{"compound": "rhombohedral Sc2Se2Te", "space_group": "R3m", "method": "HSE06", "calculated band gap [eV]": 0.96}
{"compound": "ThSi2-type BaGe2", "space_group": "I41/amd", "method": "PBEsol", "average DOS within approximately ±0.4 eV of the Fermi level [states/eV per atom]": 0.373}
{"compound": "Ti3NbCN3", "space_group": "Cm", "system": "(010) surface, 7.5 Å film", "method": "WC", "remark": "doubtful: it includes the strain energy of another functional's geometry", "surface energy σ [J/m2]": 3.23}
{"compound": "trigonal Cd2Se2SnTe", "space_group": "P-3m1", "method": "MACE-MPA-0 (machine-learned potential)", "cell volume per atom [Å³ per atom]": 26.7}
{"compound": "orthorhombic CoNiSi2", "space_group": "Pmn21", "system": "(010) surface, 15.6 Å thick film", "method": "PBE", "average distance from each atom to its closest neighbor [Å]": 2.275, "film thickness measured between the outermost atomic centers [Å]": 14.71, "shortest interatomic distance [Å]": 2.265}
{"compound": "galena (PbS)", "space_group": "Fm-3m", "system": "(001) surface, 14.7 Å thick film", "observed": "PbS (Fm-3m): electron affinity = 4.6 eV (300 K)", "method": "revPBE", "CBM depth below vacuum [eV]": 3.33}
{"compound": "NbO4Ti", "system": "(100) thin film, approximately 10 Å in thickness, {110}-oriented with respect to the parent tetragonal axes", "method": "revPBE+U", "work function Φ [eV]": 4.61}
{"compound": "MgS", "system": "(001) thin film, ca. 10 Å thick, outermost magnesium exchanged for strontium", "method": "PBEsol", "remark": "doubtful", "geometric thickness (center to center of the outermost atoms) [Å]": 8.717}
{"compound": "Ba3SrSn4O12", "space_group": "P-42m", "method": "PW91", "remark": "doubtful", "hole conductivity effective mass (directional harmonic mean) [m0]": 1.342}
{"compound": "AgHF2", "space_group": "R-3m", "system": "(11-20) surface, 3.7 Å film", "method": "PBEsol", "VBM depth below vacuum [eV]": 6.46}
{"compound": "wurtzite MgTe", "system": "(11-20) surface, 9.1 Å thick film", "observed": "bulk MgTe (β, wurtzite, P63mc): band gap = 3.49 eV (direct)", "method": "LDA", "calculated band gap [eV]": 2.58}
{"compound": "BaCl2", "system": "(001) thin film, ca. 9 Å thick, outermost chlorine exchanged for bromine", "method": "HSE06", "CBM depth below vacuum [eV]": 1.47}
{"compound": "MgMn3F8", "space_group": "Immm", "system": "neutral O interstitial, 24-atom cell", "method": "HSEsol", "remark": "doubtful", "calculated maximum bandgap in the neighbourhood of the Fermi energy [eV]": 1.918}
{"compound": "rock-salt YSb", "space_group": "Fm-3m", "system": "(110) surface, 8.7 Å film", "method": "optB88-vdW", "average DOS within approximately ±0.2 eV of the Fermi level [states/eV per atom]": 0.212}
{"compound": "triclinic AsGa2In2Sb3", "space_group": "P1", "system": "Ti substituting for Ga (TiGa) (next to 4 Sb), 1/8 substitution", "method": "r2SCAN+D3(BJ)", "remark": "doubtful: it includes the strain energy of another functional's geometry", "ΔE_sub [eV]": 0.83}
{"compound": "monoclinic Fe6Mn", "space_group": "C2/m", "system": "(100) surface, 4.4 Å thick film", "method": "PBEsol", "surface energy σ [J/m2]": 3.10}